DFT results

When the reaction Mg(C5H5)2(g) → MgC5H5* + C5H5* (dissociative adsorption; MgC5H5 goes to the Ga atom and C5H5 to the N atom) at two top atoms that face each other across a trough (bare Ga and bare N) on clean GaN(11-20) surface (lateral cell area of 1.14 nm²) is calculated with HSE06-D3(BJ)//r2SCAN+rVV10 (remark: r2SCAN+rVV10 missed its lab check on barriers; a higher saddle may lie on the way; a lower path may exist; crowded by its periodic images; one fragment hasn't reached its own site; the saddle covers only a later part of the step), the activation energy from the adsorbed state is 2.93 eV, the ETS relative to separated reactants is 0.82 eV and the ΔE‡_overall, largest rise from any state to a subsequent one is 2.93 eV.
We ran r2SCAN on HSE06 geometries on a nitrogen interstitial complexed with aluminum-site gallium (N_{i}–Ga_{Al}) in AlN (charge +1, spin 1, about Cs symmetry, nucleus: Al with 4 N at 1.86 to 1.90 Å, 5.28 Å from the atom with the most spin, mean of 2 alike) and found that its e²qQ/h of ²⁷Al is -2.61 MHz and its site spin magnetisation (Voronoi-cell integration) is 0.004 electrons.
When gallium-site platinum (Pt_{Ga}) in GaP (charge +1, spin 1, about Cs symmetry, nucleus: Ga with 4 P at 2.35 to 2.38 Å, 3.9 Å from the atom with the most spin) is calculated with r2SCAN on HSE06 geometries (remark: the ground state is unsure), the site spin magnetisation (Voronoi-cell integration) is 0.025 electrons.
When a w-AlN(0001) capacitor (Pt(111) electrodes, shorted, V = 0) (8 cation planes thick, fcc Pt strained to fit the film, abrupt single-domain model, with 1/3 H added for each outermost cation at its top interface, polarized away from the top interface, planes counted from the interface that the polarization points away from) is calculated with r2SCAN+rVV10 (remark: not checked against measurements; an electrode reconstructed), the out-of-plane polar cation–anion displacement in cation layer 1 is 0.52 angstrom, the out-of-plane polar cation–anion displacement in cation layer 2 is 0.59 angstrom, the out-of-plane polar cation–anion displacement in cation layer 3 is 0.59 angstrom, the out-of-plane polar cation–anion displacement in cation layer 4 is 0.59 angstrom, the out-of-plane polar cation–anion displacement in cation layer 5 is 0.59 angstrom and the out-of-plane polar cation–anion displacement in cation layer 6 is 0.59 angstrom.